Computed values

rhombohedral Al7Sb5As2 in R3m by GGA-PBEsol -> theoretical minimum direct energy gap 0.471 eV